When a Ga atom (neighbours O at 1.81, 1.82 and 1.85 Å; H at 1.64 Å; nearest metal Zn at 2.90 Å; 1.64 Å from the defect) at an O vacancy holding two H (charge 0; as two H on metals; the missing O was bonded to 1 Ga and 3 Zn; nearest metals Ga at 1.6 Å, Zn at 2.1 Å, Zn at 2.2 Å, Zn at 3.0 Å and Zn at 3.5 Å) in amorphous Ga-Zn oxide (Ga:Zn = 1:5) is calculated with LAK ΔSCF on r2SCAN geometries (remark: not checked against measurements; a learned potential made the glass; includes a lasting rearrangement of the glass), the Ga 2p binding energy relative to the average for gallium in the defect-free film is -0.06 eV. When a scandium dopant on a gallium site (Sc_Ga) in CuAu-I ordered In₀.₅Ga₀.₅As (In and Ga in alternate (001) planes (the real alloy is mostly random), charge 0, atom: Ga with 4 As at 2.45 to 2.48 Å, 4.2 Å from the defect) is calculated with PBEsol ΔSCF on r2SCAN geometries (remark: such values missed their lab check, which had only other elements; one k-point can split like atoms by about 0.3 eV), the ΔBE(Ga 2p) vs. defect-free bulk is -0.02 eV. We ran LAK ΔSCF on r2SCAN geometries on a Ga atom (neighbours O at 1.83, 1.83, 1.85 and 1.93 Å; nearest metal Ga at 3.01 Å; 2.48 Å from the defect) at interstitial H (charge +1; as a hydroxyl; nearest metals Ga at 2.4 Å, Ga at 2.5 Å, Zn at 2.8 Å, In at 3.4 Å and Zn at 3.5 Å) in amorphous multicomponent oxide with In, Ga and Zn cations in a mole ratio of 1:3:6 (remark: not checked against measurements; a learned potential made the glass; without the cell's charged background, about 0.2 eV higher per unit of positive charge) and found that its Ga 2p binding energy relative to the average for gallium in the defect-free film is 0.43 eV. When a Ga atom (with a share of the trapped electrons; neighbours O at 1.89, 1.91 and 1.94 Å; nearest metal Ga at 2.47 Å; 2.8 Å from the defect) at interstitial H (charge -1; as a hydroxyl; nearest metals Ga at 2.6 Å, In at 2.7 Å, Ga at 2.8 Å, Ga at 3.1 Å and Ga at 3.2 Å) in amorphous In-Ga-O with In:Ga = 1:5 is calculated with HSE06 ΔSCF on r2SCAN geometries (remark: not checked against measurements; a learned potential made the glass; metals trap two of the electrons, and in HSE06 such forms are almost never as stable as charge +1; includes a lasting rearrangement of the glass; without the cell's charged background, about 0.2 eV higher per unit of positive charge), the Ga 2p binding energy relative to the average for gallium in the defect-free film is -0.32 eV. When a Ga atom (neighbours O at 1.88, 1.93, 1.97, 2.02 and 2.24 Å; nearest metal Ga at 2.70 Å; 3.68 Å from the defect) at an O vacancy (charge +2; the missing O was bonded to 3 Ga; nearest metals Ga at 1.7 Å, Ga at 2.0 Å, Ga at 2.8 Å, Ga at 3.3 Å and Ga at 3.3 Å) in amorphous Ga2O3 is calculated with HSE06 ΔSCF on r2SCAN geometries (remark: not checked against measurements; a learned potential made the glass; includes a lasting rearrangement of the glass; without the cell's charged background, about 0.2 eV higher per unit of positive charge), the Ga 2p binding energy relative to the average for gallium in the defect-free film is 0.73 eV. When a Ga atom (neighbours O at 1.82, 1.83 and 1.93 Å; H at 1.57 Å; nearest metal In at 3.13 Å; 1.57 Å from the defect) at an O vacancy holding one H (charge -1; as H on metal; the missing O was bonded to 1 In and 2 Ga; nearest metals Ga at 1.9 Å, Ga at 2.0 Å, In at 2.3 Å, In at 3.0 Å and Zn at 3.5 Å) in amorphous In-Ga-Zn oxide (In:Ga:Zn = 2:1:1) is calculated with LAK ΔSCF on r2SCAN geometries (remark: not checked against measurements; a learned potential made the glass; it may ionize in a larger cell; metals trap two of the electrons, and in HSE06 such forms are almost never as stable as charge +1; without the cell's charged background, about 0.2 eV higher per unit of positive charge), the Ga 2p binding energy relative to the average for gallium in the defect-free film is -0.22 eV. We ran PBEsol ΔSCF on HSE06 geometries on a Ga atom (bonded to 1 O at 1.89 Å, 1 Cl at 2.26 Å and 2 As at 2.45 to 2.53 Å; bonded to the added Cl; 0.6 Å into the In0.5Ga0.5As from the interface) at a Ga dangling bond (backed by two As and one O) with added Cl (charge 0; 0.1 Å into the In0.5Ga0.5As from the interface) in a stack of Al₂O₃ on In₀.₅Ga₀.₅As(001) with cation termination (remark: atoms' shifts narrowly missed their lab check; one small model of the interface; the alloy is an ordered stand-in) and found that its Ga 2p XPS chemical shift relative to the average binding energy inside defect-free In₀.₅Ga₀.₅As is 0.40 eV, its initial-state term of the Ga 2p XPS chemical shift, measured from the mean peak position within the In₀.₅Ga₀.₅As layer of the defect-free model is -0.07 eV and its Ga 2p final-state shift vs. the average peak position in the interior of the pristine In₀.₅Ga₀.₅As is 0.47 eV. We ran r2SCAN ΔSCF on a Ga atom (with a share of the trapped electrons; neighbours O at 1.89, 1.94 and 1.95 Å; nearest metal In at 2.81 Å; 1.81 Å from the defect) at an O vacancy with one H 3.9 Å away (charge -1; as H on metal; the missing O was bonded to 1 In, 2 Ga and 1 Zn; the metals nearest to the vacant site are Ga at 1.8 Å, In at 2.0 Å, In at 2.2 Å, Zn at 2.5 Å and In at 3.2 Å) in amorphous In-Ga-Zn oxide (In:Ga:Zn = 1:2:1) (remark: not checked against measurements; a learned potential made the glass; the structure isn't a minimum in HSE06; metals trap two of the electrons, and in HSE06 such forms are almost never as stable as charge +1; without the cell's charged background, about 0.2 eV higher per unit of positive charge) and found that its Ga 2p binding energy relative to the average for gallium in the defect-free film is -0.81 eV. When a Ga atom (neighbours O at 1.82, 1.83, 1.85 and 1.88 Å; nearest metal Zn at 2.83 Å) in amorphous Ga-Zn-O with Ga:Zn = 1:1 (defect-free, quenched sample 7) is calculated with r2SCAN ΔSCF (remark: not checked against measurements; a learned potential made the glass), the Ga 2p binding energy relative to the average for gallium in the defect-free film is 0.03 eV. When a Ga atom (bonded to 4 N at 1.86 to 2.05 Å; 1.9 Å from the defect's centre; 1.5 Å into the GaN from the interface at the N face (000-1) of GaN) at an N dangling bond (backed by three Ga) (charge -1; 1.1 Å into the GaN from the interface at the N face (000-1) of GaN) in a stack of HfO₂/GaN(0001) stack is calculated with r2SCAN ΔSCF on HSE06 geometries (remark: atoms' shifts narrowly missed their lab check; one small model of the interface), the Ga 2p XPS chemical shift relative to the average binding energy inside defect-free GaN is -0.82 eV. When a metal with a share of the trapped electrons at an O vacancy (charge 0) in amorphous multicomponent oxide with In, Ga and Zn cations in a mole ratio of 10:1:1 is calculated with r2SCAN ΔSCF (remark: not checked against measurements; a learned potential made the glass; some sites may ionize in a larger cell; some sites aren't minima in HSE06; some sites include a lasting rearrangement of the glass), the Ga 2p core-level shift (CLS) averaged over 7 Ga sites and referenced to the mean Ga binding energy in the defect-free film is -0.39 eV, the Ga 2p CLS (min. of 7 Ga sites, site BE minus average Ga BE in the defect-free film) is -0.77 eV, the Ga 2p chemical shift with respect to the average Ga 2p binding energy in the defect-free film, highest of 7 sites where that atom is gallium is 0.14 eV and the 1-standard-deviation spread of the Ga 2p XPS chemical shift over the 7 sites at which that atom is gallium is 0.36 eV. We ran LAK ΔSCF on r2SCAN geometries on a Ga atom (with a share of the trapped electrons; neighbours O at 1.87, 1.92 and 1.95 Å; nearest metal Ga at 2.49 Å; 3.81 Å from the defect) at interstitial H (charge -1; as a hydroxyl; nearest metals Ga at 2.4 Å, In at 2.6 Å, Ga at 2.7 Å, Ga at 2.8 Å and Ga at 3.1 Å) in amorphous In-Ga-O with In:Ga = 1:2 (remark: not checked against measurements; a learned potential made the glass; metals trap two of the electrons, and in HSE06 such forms are almost never as stable as charge +1; includes a lasting rearrangement of the glass; without the cell's charged background, about 0.2 eV higher per unit of positive charge) and found that its Ga 2p binding energy relative to the average for gallium in the defect-free film is -0.45 eV. We ran PBEsol ΔSCF on HSE06 geometries on a Ga atom (bonded to 5 O at 1.84 to 2.11 Å; 3.0 Å from the defect's centre; at the interface) at an O vacancy with added N (charge +3; spin moment 2 μB; 1.1 Å into the amorphous In3GaZn2O8 from the interface) in a stack of all-amorphous Al₂O₃-on-In₃GaZn₂O₈ stack (remark: atoms' shifts narrowly missed their lab check; one small model of the interface; the mean of any spin-split line; includes a wider rearrangement of the stack; atoms move off their sites) and found that its Ga 2p core-electron binding energy shift (ΔCEBE), zeroed at the interior average of the amorphous In₃GaZn₂O₈ film without the defect is 1.04 eV. We ran LAK ΔSCF on r2SCAN geometries on a Ga atom (with a share of the trapped electrons; neighbours O at 1.88, 1.89 and 1.98 Å; nearest metal Ga at 2.60 Å; 1.68 Å from the defect) at an O vacancy (charge 0; the missing O was bonded to 1 In and 2 Ga; nearest metals Ga at 1.5 Å, Ga at 1.7 Å, In at 2.7 Å, Ga at 3.3 Å and Zn at 3.6 Å) in amorphous multicomponent oxide with In, Ga and Zn cations in a mole ratio of 3:2:1 (remark: not checked against measurements; a learned potential made the glass) and found that its Ga 2p binding energy relative to the average for gallium in the defect-free film is -0.40 eV. When a Ga atom (bonded to 3 O at 1.80 to 1.83 Å and 1 F at 1.91 Å; bonded to the added F; 5.8 Å into the amorphous InGaZnO4 from the interface) at an O vacancy with added F (charge +1; 6.4 Å into the amorphous InGaZnO4 from the interface) in a stack of all-amorphous SiO₂-on-InGaZnO₄ stack is calculated with PBEsol ΔSCF on HSE06 geometries (remark: atoms' shifts narrowly missed their lab check; one small model of the interface), the Ga 2p core-electron binding energy shift (ΔCEBE), zeroed at the interior average of the amorphous InGaZnO₄ film without the defect is 0.54 eV, the initial-state Ga 2p CLS vs. the mean line of the defect-free a-InGaZnO₄ interior is 0.47 eV and the Ga 2p final-state shift, referenced to the mean peak position in the interior of the pristine amorphous InGaZnO₄ is 0.07 eV. When a Ga atom (neighbours O at 1.83, 1.85 and 1.89 Å; H at 1.65 Å; nearest metal Ga at 3.19 Å; 1.64 Å from the defect) at an O vacancy holding one H (charge +1; as H on metal; the missing O was bonded to 1 In and 2 Ga; nearest metals Ga at 1.6 Å, In at 2.2 Å, Ga at 2.8 Å, In at 3.4 Å and Ga at 3.6 Å) in amorphous In-Ga oxide (In:Ga = 1:1) is calculated with r2SCAN ΔSCF (remark: not checked against measurements; a learned potential made the glass; includes a lasting rearrangement of the glass; without the cell's charged background, about 0.2 eV higher per unit of positive charge), the Ga 2p binding energy relative to the average for gallium in the defect-free film is 0.54 eV. When a Ga atom (neighbours O at 1.83, 1.83 and 1.88 Å; H at 1.62 and 2.17 Å; nearest metal Ga at 3.05 Å; 1.62 Å from the defect) at an O vacancy holding two H (charge 0; as two H on metals; the missing O was bonded to 3 Ga; nearest metals Ga at 1.7 Å, Ga at 1.9 Å, Ga at 2.3 Å, Ga at 3.3 Å and Ga at 3.4 Å) in amorphous Ga-Zn-O with Ga:Zn = 5:1 is calculated with r2SCAN ΔSCF (remark: not checked against measurements; a learned potential made the glass), the Ga 2p binding energy relative to the average for gallium in the defect-free film is 0.23 eV. We ran r2SCAN ΔSCF on a Ga atom (with a share of the trapped electrons; neighbours O at 1.92, 1.96 and 1.98 Å; nearest metal In at 2.78 Å; 1.61 Å from the defect) at an O vacancy (charge 0; the missing O was bonded to 3 In and 1 Ga; nearest metals Ga at 1.6 Å, In at 1.8 Å, In at 2.6 Å, In at 2.7 Å and Ga at 3.2 Å) in amorphous multicomponent oxide with In, Ga and Zn cations in a mole ratio of 1:4:1 (remark: not checked against measurements; a learned potential made the glass) and found that its Ga 2p binding energy relative to the average for gallium in the defect-free film is -0.17 eV. We ran r2SCAN ΔSCF on a silver dopant on a gallium site (Ag_Ga) in zinc blende GaP (charge -2, atom: Ga with 4 P at 2.30 to 2.38 Å, 3.8 Å from the defect) (remark: such values missed their lab check, which had only other elements; one k-point can split like atoms by about 0.3 eV) and found that its ΔBE(Ga 2p) vs. defect-free bulk is -0.69 eV, its Ga 2p initial-state CLS vs. defect-free bulk is -0.68 eV and its core-hole screening component of the gallium 2p XPS chemical shift vs. the defect-free crystal is -0.01 eV. We ran HSE06 ΔSCF on r2SCAN geometries on a random atom in amorphous In-Ga-Zn oxide (In:Ga:Zn = 5:1:6) (defect-free) (remark: not checked against measurements; a learned potential made the glass) and found that its Ga 2p BE shift vs. the defect-free film's Ga mean (average of 14 sites) is -0.02 eV, its lowest of 14 site-resolved gallium 2p binding-energy shifts, with the gallium mean in the defect-free film taken as zero is -0.39 eV, its ΔBE(Ga 2p) relative to the Ga mean in the defect-free film (max of 14 sites) is 0.44 eV, its 1σ width of the Ga 2p core-level shift (CLS) distribution for 14 sites is 0.21 eV, its average Ga 2p binding energy shift of the 9 Ga atoms coordinated by 4 O, with respect to the Ga average in the defect-free film is 0.02 eV and its average Ga 2p binding energy shift of the 5 Ga atoms coordinated by 5 O, with respect to the Ga average in the defect-free film is -0.09 eV. We ran HSE06 ΔSCF on a Ga atom (bonded to 4 N at 1.83 to 1.94 Å; 1.8 Å from the defect's centre; 1.6 Å into the GaN from the interface at the N face (000-1) of GaN) at an N dangling bond (backed by three Ga) (charge -1; 1.0 Å into the GaN from the interface at the N face (000-1) of GaN) in a stack of SiO2 on the polar faces of GaN (remark: atoms' shifts narrowly missed their lab check; one small model of the interface) and found that its EB(Ga 2p, with defect) − EB(Ga 2p, same atom without defect) is -1.11 eV. When a Ga atom (bonded to 4 N at 1.91 to 1.95 Å; 3.8 Å from the defect's centre; 1.0 Å into the GaN from the interface at the Ga face (0001) of GaN) at interstitial H (charge -1; 2.3 Å into the Al0.25Ga0.75N from the interface at the Ga face (0001) of GaN) in a stack of pseudomorphic Al₀.₂₅Ga₀.₇₅N/GaN(0001) is calculated with PBEsol ΔSCF on HSE06 geometries (remark: atoms' shifts narrowly missed their lab check; one small model of the interface; the alloy is an ordered stand-in), the EB(Ga 2p, with defect) − EB(Ga 2p, same atom without defect) is -0.40 eV, the contribution of initial-state effects to the gallium 2p XPS shift compared with the same atom without the defect is -0.39 eV and the final-state relaxation contribution to the Ga 2p BE shift vs. the same atom with no defect is -0.01 eV. When a Ga atom (neighbours O at 1.84, 1.86, 1.87 and 1.94 Å; H at 1.89 Å; nearest metal In at 3.02 Å; 1.89 Å from the defect) at interstitial H (charge -1; as H on metal; nearest metals Ga at 1.9 Å, Ga at 2.0 Å, In at 2.0 Å, Zn at 2.6 Å and In at 3.3 Å) in amorphous In-Ga-Zn oxide (In:Ga:Zn = 2:3:1) is calculated with LAK ΔSCF on r2SCAN geometries (remark: not checked against measurements; a learned potential made the glass; usually not the lowest form at this charge; without the cell's charged background, about 0.2 eV higher per unit of positive charge), the Ga 2p binding energy relative to the average for gallium in the defect-free film is 0.03 eV. We ran LAK ΔSCF on r2SCAN geometries on a Ga atom (neighbours O at 1.83, 1.84 and 1.85 Å; H at 1.63 Å; nearest metal Ga at 3.07 Å; 1.63 Å from the defect) at an O vacancy holding one H (charge +1; as H on metal; the missing O was bonded to 1 In, 1 Ga and 2 Zn; nearest metals Ga at 1.8 Å, Zn at 2.2 Å, In at 2.5 Å, Zn at 2.9 Å and Ga at 3.2 Å) in amorphous multicomponent oxide with In, Ga and Zn cations in a mole ratio of 1:1:2 (remark: not checked against measurements; a learned potential made the glass; without the cell's charged background, about 0.2 eV higher per unit of positive charge) and found that its Ga 2p binding energy relative to the average for gallium in the defect-free film is 0.20 eV.